At the r2SCAN+D3(BJ) level, C7H10O5 (P21) (at 2 GPa) (remark: doubtful: two programs disagree under rVV10) shows a unit-cell parameter b of 7.458 Å and a dilatation ΔV/V of -10.17 %.
At the r2SCAN+D3(BJ) level, C7H8Se (P21) (pressure: 2 GPa) shows a unit-cell parameter b of 4.673 Å, a c-axis length of 11.95 Å, a crystallographic density D_x of 1.920 g/cc, a nearest-neighbor distance averaged over all atoms of 1.151 Å, a shortest H–neighbor distance in the first coordination shell of 1.078 Å and a largest H–ligand distance in the first coordination shell of 1.477 Å.